Calculated properties

hexagonal AsAuSr (P-6m2), +1.2% equibiaxial strain in (0001) by r²SCAN => density of states within about 0.2 eV of the Fermi level 0.168 states/eV per atom, mean Fermi velocity 3.783 10⁵ m/s, energy relative to the unstrained cell 3.894 meV/atom, mean in-plane stress, positive in tension 2.090 GPa
orthorhombic Hf2NbTl (Cmcm) by DFT-LDA => density of states within about 0.2 eV of the Fermi level 0.934 states/eV per atom